Calculated properties

When YTaN2 [R-3m] is calculated with optB88-vdW, the volume is 12.3 Å³ per atom.
We ran PET-OMAD-S (machine-learned potential) on ordered AlP0.25Sb0.75 [R3m] and found that its lowest optical phonon at the zone centre (negative if imaginary) is 40.54 cm⁻¹.
When InGa3Al3As7 [R3m] is calculated with r2SCAN, the formation energy is -0.51 eV per atom.
When AuIn2SnBi [P3m1] is calculated with PBEsol, the lowest optical phonon at the zone centre (negative if imaginary) is 50.90 cm⁻¹.
When PbMnF6 [R-3] is calculated with r2SCAN (remark: without LO-TO splitting), the highest zone-center phonon is 603 cm⁻¹.
We ran HISS+SOC on Sc3AlO [Pm-3m] (using the Sc3GaO cell parameters) and found that its calculated band gap is 0.00 eV.
We ran TASK on InAl2P2As [Cm] and found that its hole mass (harmonic mean over directions) is 0.335 m_e.
We ran r2SCAN on ZrGe [P63/mmc] and found that its density is 6.338 g/cm³, its mean distance to the nearest neighbour is 2.784 Å, its lattice constant a is 3.822 Å, its lattice constant c is 6.787 Å and its shortest distance from Zr to another atom is 2.784 Å.
We ran PBEsol on FrCs3CuBr3 [Amm2] and found that its calculated band gap is 2.25 eV.
When NaTl2AlF6 [Fm-3m] is calculated with WC, the hole mass (harmonic mean over directions) is 1.051 m_e.
We ran PET-OMat-S+D3(BJ) (machine-learned potential) on NaSnAs [P3m1] and found that its volume is 26.5 Å³ per atom.
When Sc3BiSeTe5 [Cm] (+2% biaxial strain parallel to (100)) is calculated with HSE06, the calculated band gap is 1.30 eV.
We ran PET-OMat-S (machine-learned potential) on RbMgAgTe2 [I-4m2] and found that its shear modulus (Hill average) is 8.11 GPa, its Young's modulus (Hill average) is 21.31 GPa, its elastic constant C11 is 45.77 GPa, its elastic constant C12 is 6.96 GPa, its elastic constant C13 is 10.20 GPa and its elastic constant C33 is 28.13 GPa.
When HfZrMoAu [F-43m] is calculated with r2SCAN+rVV10, the density of states within about 0.2 eV of the Fermi level is 0.761 states/eV per atom and the mean Fermi velocity is 4.210 10⁵ m/s.
When RuNi2Al3 [P4/mmm] is calculated with PET-OMat-S (machine-learned potential), the volume is 12.6 Å³ per atom.
When Ca2MgY [P4mm] is calculated with PBEsol, the elastic constant C13 is 22.10 GPa, the elastic constant C33 is 31.85 GPa, the elastic constant C44 is 20.06 GPa, the Drude plasma energy (mean over directions) is 2.554 eV, the Drude plasma energy (in the basal plane) is 2.592 eV and the Drude plasma energy (along c) is 2.476 eV.
We ran r2SCAN on TaPdGe [P-62m] and found that its density of states within about 0.2 eV of the Fermi level is 0.770 states/eV per atom.
We ran LDA on MgLu3Y2 [P4/mmm] and found that its density of states within about 0.2 eV of the Fermi level is 1.325 states/eV per atom.
We ran PBEsol on Mg4ZnCdS6 [C2/m] (remark: without LO-TO splitting) and found that its highest zone-center phonon is 372 cm⁻¹.
When SrCaIr2Fe2Si4 [C222] (using the SrCaIr2Fe2Ge4 cell parameters) is calculated with r2SCAN, the mean distance to the nearest neighbour is 2.529 Å and the mean distance from the Si site to its first shell of neighbours is 2.426 Å.
We ran DD-RSH-CAM+SOC on Y2BiSbS6 [Pm] and found that its calculated band gap is 1.40 eV.
When Rb2TaNbO6 [Amm2] is calculated with MACE-MPA-0+D3(BJ) (machine-learned potential), the shear modulus (Hill average) is 54.01 GPa, the Young's modulus (Hill average) is 138.6 GPa, the Poisson's ratio (Hill average) is 0.283, the longitudinal speed of sound in a polycrystal is 5.221 km/s, the transverse speed of sound in a polycrystal is 2.870 km/s and the elastic Debye temperature is 398.1 K.
We ran r2SCAN on ScGaAl2N4 [Cmmm] (ε_[100] = +0.75%, uniaxial) and found that its energy relative to the unstrained cell is 0.646 meV/atom and its uniaxial stress, positive in tension is 2.919 GPa.
When Mg6S2Te3Se [Cm] is calculated with B3LYP, the calculated band gap is 2.86 eV.